Simulation summary

At the r2SCAN ΔSCF on r2SCAN+rVV10 geometries level, an F atom (bonded to B; accepting an H bond from N, accepting an H bond from O) of intact adsorbed BF3 on aminated monoclinic HfO₂(001) slab with 3.8 NH₂ and 3.8 OH per nm², both in bridge sites (at a coverage of 0.95/nm²) (remark: not checked against measurements; the surface is metastable, as it has a lower form) shows a core-level F 1s binding-energy shift (relative to F bonded to B in gaseous BF3) of -4.13 eV, an initial-state part of the F 1s shift (relative to F bonded to B in gaseous BF3) of -2.06 eV and a final-state (screening) part of the F 1s shift (relative to F bonded to B in gaseous BF3) of -2.07 eV.
At the r2SCAN ΔSCF on r2SCAN+rVV10 geometries level, an F atom (bonded to Ge of the surface; F-surface Ge 1.80 Å) of reacted ClF3 (split into ClF (with no bond to the surface) and 2 × F (on Ge)) on Ge(100)-(2×1), with one OH and one H on each dimer, and every OH on the same side of the row (coverage 0.78 per nm²) (remark: not checked against measurements; other products may be lower) shows a core-level F 1s binding-energy shift (relative to F bonded to Cl in gaseous ClF3, a mean over 3 such atoms) of -3.81 eV, an initial-state part of the F 1s shift (relative to F bonded to Cl in gaseous ClF3, a mean over 3 such atoms) of -1.55 eV and a final-state (screening) part of the F 1s shift (relative to F bonded to Cl in gaseous ClF3, a mean over 3 such atoms) of -2.26 eV.